When the first transition state for Sc–N bond cleavage in Sc(OH)2(H2O)-NHSc(OH)2(H2O) (ScN cluster model) by HCl in water (3 further explicit waters, etchant at 1 mol/L, its parts already together, a path on which the metal first binds the new group; at this point: Sc-Cl forms) is calculated with B3LYP-D4/C-PCM, the absolute value of the imaginary frequency is 84 cm^-1 and the ∠(forming bond, bond to LG) is 74 deg.
We ran ωB97X-D3(BJ) on the transition state of the gas-phase protolysis MoH2(EtCp)2 + N2H4 → MoH(NH2NH)(EtCp)2 + H2 (singlet path) and found that its absolute value of the imaginary frequency is 524 cm^-1 and its Hirshfeld fragment charge (first reactant) is -0.10 e.
When the transition state of the gas-phase oxidative addition Rh(EtCp)(CO) + CH3OH → RhH(CH3O)(EtCp)(CO) (on the singlet potential energy surface) is calculated with ωB97X-D3(BJ), the absolute value of the imaginary frequency is 1176 cm^-1 and the Hirshfeld fragment charge (first reactant) is 0.19 e.
We ran ωB97X-D3(BJ) on the transition state of the gas-phase protolysis NbH3Cp2 + HI → NbH3CpI + CpH (step 2 of 2 along the singlet reaction coordinate) and found that its absolute value of the imaginary frequency is 196 cm^-1 and its Hirshfeld fragment charge (first reactant) is 0.51 e.
We ran ωB97X-D3(BJ) on the gas-phase TS for protolytic formation of Ti(NH2)2Cl2 from Ti(NH2)Cl3 and NH3 with release of HCl (on the singlet potential energy surface) and found that its absolute value of the imaginary frequency is 663 cm^-1 and its Hirshfeld fragment charge (first reactant) is -0.12 e.
When the transition state of the gas-phase protolysis Ti(N(CH3)2)3Cp + HCOOH → Ti(N(CH3)2)2(HCOO)Cp + HN(CH3)2 (step 1 of 2 along the singlet reaction coordinate) is calculated with ωB97X-D3(BJ), the absolute value of the imaginary frequency is 507 cm^-1 and the Hirshfeld fragment charge (first reactant) is 0.25 e.
When the transition state of the gas-phase addition Mo((CH3)3CN)2Cl2 + NH3 → Mo((CH3)3CNH)((CH3)3CN)(NH2)Cl2 (on the singlet potential energy surface) is calculated with ωB97X-D3(BJ), the absolute value of the imaginary frequency is 1511 cm^-1, the d(Mo–H) of the additional bond between the reactants is 2.09 angstrom, the Mayer bond order of the extra molybdenum–hydrogen bond connecting the two reactant fragments is 0.15 and the Hirshfeld fragment charge (first reactant) is 0.10 e.
When the gas-phase TS for protolytic formation of SiBrCl3 from SiCl4 and HBr with release of HCl (on the singlet potential energy surface) is calculated with ωB97X-D3(BJ), the absolute value of the imaginary frequency is 423 cm^-1 and the Hirshfeld fragment charge (first reactant) is 0.03 e.
When the transition state of the gas-phase abstraction Al(CH3CH(CH3)O)(CH3)2 + H → Al(CH3C(CH3)O)(CH3)2 + H2 (reaction path with 2S+1 = 2) is calculated with ωB97X-D3(BJ), the absolute value of the imaginary frequency is 535 cm^-1, the d(Al–H) of the additional bond between the reactants is 2.16 angstrom, the Mayer bond order of the extra aluminum–hydrogen bond connecting the two reactant fragments is 0.25, the Hirshfeld fragment charge (first reactant) is -0.05 e and the excess of spin-up over spin-down electrons on the first reactant's atoms is 0.47.
When the TiI4 + Ga(CH3)3 → Ti(CH3)I3 + Ga(CH3)2I ligand-exchange transition state in the gas phase (step 1 of 2 along the singlet reaction coordinate) is calculated with ωB97X-D3(BJ), the absolute value of the imaginary frequency is 72 cm^-1 and the Hirshfeld fragment charge (first reactant) is 0.15 e.
When the transition state of the gas-phase protolysis Ti(CH3)2Cp2 + HCOOH → Ti(HCOO)(CH3)2Cp + CpH (on the singlet potential energy surface) is calculated with ωB97X-D3(BJ), the absolute value of the imaginary frequency is 1406 cm^-1 and the Hirshfeld fragment charge (first reactant) is 0.00 e.
We ran ωB97X-D3(BJ) on the transition state of the gas-phase ligand exchange Si(CH3)3(N(CH3)2) + GeH4 → SiH(CH3)2(N(CH3)2) + GeH3CH3 (on the singlet potential energy surface) and found that its absolute value of the imaginary frequency is 424 cm^-1, its d(Si–Ge) of the additional bond between the reactants is 2.77 angstrom, its Mayer bond order of the extra silicon–germanium bond connecting the two reactant fragments is 0.29 and its Hirshfeld fragment charge (first reactant) is -0.03 e.
We ran B3LYP-D4/C-PCM on the second transition state in the aqueous cleavage of the Sn-O bond of Sn(OH)3-OZn(OH)(H2O)2 (a cluster model of an oxide of In, Ga, Zn or Sn, such as IGZO or ITO) by H2O2 (keeping its O-O bond) (3 further explicit waters, etchant at 1 mol/L, a path on which the metal first binds the new group; at this point: 2 H transfers) and found that its absolute value of the imaginary frequency is 845 cm^-1.
When the gas-phase oxidative-addition TS for Pt(CH3)2 + H2S → PtH(CH3)2(SH) (on the singlet potential energy surface) is calculated with ωB97X-D3(BJ), the absolute value of the imaginary frequency is 518 cm^-1 and the Hirshfeld fragment charge (first reactant) is 0.10 e.
We ran ωB97X-D3(BJ) on the transition state of the gas-phase ligand exchange Ni(CH2CHCH2)Cp + SiCl4 → NiCpCl + SiCl3CH2CHCH2 (on the singlet potential energy surface) and found that its absolute value of the imaginary frequency is 107 cm^-1, its d(Ni–Si) of the additional bond between the reactants is 2.32 angstrom, its Mayer bond order of the extra nickel–silicon bond connecting the two reactant fragments is 0.48 and its Hirshfeld fragment charge (first reactant) is 0.28 e.
When the IrF6 + In(CH3)3 → Ir(CH3)F5 + In(CH3)2F ligand-exchange transition state in the gas phase (quartet path, step 2 of 2) is calculated with ωB97X-D3(BJ), the absolute value of the imaginary frequency is 222 cm^-1, the d(F–In) of the additional bond between the reactants is 2.25 angstrom, the Mayer bond order of the extra fluorine–indium bond connecting the two reactant fragments is 0.22, the Hirshfeld fragment charge (first reactant) is -0.48 e and the excess of spin-up over spin-down electrons on the first reactant's atoms is 2.36.
We ran ωB97X-D3(BJ) on the transition state of the gas-phase addition Ta((CH3)3CN)(N(CH3)2)3 + SiH2Cl2 → Ta(SiH2ClNC(CH3)3)(N(CH3)2)3Cl (step 2 of 2 along the singlet reaction coordinate) and found that its absolute value of the imaginary frequency is 63 cm^-1 and its Hirshfeld fragment charge (first reactant) is 0.27 e.
We ran ωB97X-V on the transition state of the gas-phase reaction MoOF4 + Si(OCH3)(OSiH3)3 → Mo(OSi(OSiH3)3)(CH3O)F4 (singlet path; second reactant: a molecular model of a methoxy group; surface modeled: silica) and found that its absolute value of the imaginary frequency is 85 cm^-1 and its Hirshfeld fragment charge (first reactant) is -0.02 e.
When the gas-phase TS for protolytic formation of Ga(CH3)(NH2)2 from Ga(CH3)2(NH2) and NH3 with release of CH4 (on the singlet potential energy surface) is calculated with ωB97X-D3(BJ), the absolute value of the imaginary frequency is 1569 cm^-1, the d(Ga–H) of the additional bond between the reactants is 1.88 angstrom, the Mayer bond order of the extra gallium–hydrogen bond connecting the two reactant fragments is 0.15 and the Hirshfeld fragment charge (first reactant) is -0.02 e.
When the transition state of the gas-phase ligand exchange Ir(Me-amd)(CO)2 + AlCl3 → IrCl(CO)2 + Al(Me-amd)Cl2 (singlet path, step 1 of 2; Me-amd: N,N'-dimethylacetamidinate) is calculated with ωB97X-D3(BJ), the absolute value of the imaginary frequency is 75 cm^-1 and the Hirshfeld fragment charge (first reactant) is 0.24 e.
When the TS for the abstraction RhH(CO)4 + CF3 → Rh(CO)4 + CHF3 in the gas phase (reaction path with 2S+1 = 2) is calculated with ωB97X-D3(BJ), the absolute value of the imaginary frequency is 49 cm^-1, the Hirshfeld fragment charge (first reactant) is -0.01 e and the excess of spin-up over spin-down electrons on the first reactant's atoms is 0.12.
When the VCl4 + SiH(CH3)3 → VHCl3 + SiCl(CH3)3 ligand-exchange transition state in the gas phase (reaction path with 2S+1 = 2) is calculated with ωB97X-D3(BJ), the absolute value of the imaginary frequency is 198 cm^-1, the d(V–Si) of the additional bond between the reactants is 2.97 angstrom, the Mayer bond order of the extra vanadium–silicon bond connecting the two reactant fragments is 0.23, the Hirshfeld fragment charge (first reactant) is -0.18 e and the excess of spin-up over spin-down electrons on the first reactant's atoms is 1.03.
We ran B3LYP-D4/C-PCM on the first transition state in the aqueous cleavage of the Zn-O bond of Zn(OH)(H2O)2-OGa(OH)2(H2O) (a cluster model of an oxide of In, Ga, Zn or Sn, such as IGZO or ITO) by HF2⁻ (3 further explicit waters, etchant at 1 mol/L, a path on which the metal first binds the new group; at this point: Zn-F forms) and found that its absolute value of the imaginary frequency is 95 cm^-1 and its ∠(forming bond, bond to LG) is 95 deg.
We ran ωB97X-V on the transition state of the gas-phase ligand exchange WH3(O)F + SiH4 → WH4(O) + SiH3F (singlet path) and found that its absolute value of the imaginary frequency is 316 cm^-1, its d(W–Si) of the additional bond between the reactants is 3.03 angstrom, its Mayer bond order of the extra tungsten–silicon bond connecting the two reactant fragments is 0.21 and its Hirshfeld fragment charge (first reactant) is -0.05 e.
When the transition state of the gas-phase silylation Ti(CH3CH(CH3)O)4 + SiH4 → Ti(CH3CH(CH3)O)3(SiH3) + CH3CH(CH3)OH (singlet path) is calculated with ωB97X-D3(BJ), the absolute value of the imaginary frequency is 1039 cm^-1, the d(Ti–H) of the additional bond between the reactants is 2.13 angstrom, the Mayer bond order of the extra titanium–hydrogen bond connecting the two reactant fragments is 0.13 and the Hirshfeld fragment charge (first reactant) is 0.19 e.
We ran B3LYP-D4/C-PCM on the second transition state in the aqueous cleavage of the In-O bond of In(OH)2(H2O)-OGa(OH)2(H2O) (a cluster model of an oxide of In, Ga, Zn or Sn, such as IGZO or ITO) by HF2⁻ (3 further explicit waters, etchant at 1 mol/L, a path on which the metal first binds the new group; at this point: In-F forms) and found that its absolute value of the imaginary frequency is 96 cm^-1, its forming In–F bond distance is 2.505 angstrom and its ∠(forming bond, bond to LG) is 83 deg.
When the gas-phase TS for protolytic formation of HfBrF3 from HfF4 and HBr with release of HF (on the singlet potential energy surface) is calculated with ωB97X-D3(BJ), the absolute value of the imaginary frequency is 494 cm^-1 and the Hirshfeld fragment charge (first reactant) is -0.06 e.